Calculated properties

According to HSE06, Ga substituting for Zn in Zr3Pd3Zn2Al (Cm) (1 in 12) has a ΔE_sub of -0.8 eV.
At the r²SCAN+SOC level, a neutral C vacancy (next to 2 Ta and 4 Zr) in Zr2Ta2WC5 (C2/m) (30-atom cell) shows an average DOS within approximately ±0.4 eV of the Fermi level of 0.305 states/eV per atom.
According to optPBE-vdW, orthorhombic ordered HgSe₀.₅Te₀.₅ (Fdd2, no. 43) has an atomic volume of 34 Å^3/atom.
At the PBEsol level, a neutral Nb vacancy (16-fold site) in Ta2Nb4Si5 (C2/c) (44-atom cell) shows an average DOS within approximately ±0.4 eV of the Fermi level of 0.481 states/eV per atom.
At the HSE06 level, monoclinic ZnCdMg₂S₃Te (Pm, no. 6) (remark: doubtful: it includes the strain energy of another functional's geometry) shows a formation energy referenced to the Pm phases of Cd₃ZnS₃Te and Mg₃ZnS₃Te of 10.94 meV per atom.
According to HSE06, the (001) surface of tetragonal Ra₂GeO₄ (I4/mmm, no. 139) (13.3 Å film) has a surface energy per unit area of 0.2 J/m².
At the PET-MAD-S 1.6 (machine-learned potential) level, the (110) surface of tetragonal ScY₂Mg (P4/mmm, no. 123) (12.4 Å film) shows a surface energy per unit area of 1.0 J/m².
At the HSEsol level, monoclinic Al₂Ba₆Sb₄SO₁₇ (C2/m, no. 12) shows an average DOS within approximately ±0.4 eV of the Fermi level of 0.056 states/eV per atom.
According to HSE06+D3(BJ), the point defect Te_S (site 6 of 6) in monoclinic WTaS₃Se (Pm, no. 6) (1 in 12) (remark: doubtful: the cells may differ in a second way, such as a distortion that only some of them made, so their differences needn't come from the stated change) has an average DOS within approximately ±0.4 eV of the Fermi level of 0.218 states/eV per atom.
At the MACE-MPA-0 (machine-learned potential) level, the (110) surface of tetragonal Ge₂C (I4₁/amd, no. 141) (3.7 Å film) shows a surface energy per unit area of 1.3 J/m².
At the WC level, the point defect Pb_Ag in tetragonal ZnCuAgGeTe₄ (I4̄, no. 82) (1 in 4) shows an average DOS within approximately ±0.4 eV of the Fermi level of 0.280 states/eV per atom.
At the HSE06 level, the (100) surface of tetragonal GaNa₃I₄ (I4/mmm, no. 139) (6.4 Å film) shows a mean nearest-neighbour distance of 3.123 Å, a film thickness (nucleus to nucleus) of 3.598 Å and a smallest interatomic separation of 3.118 Å.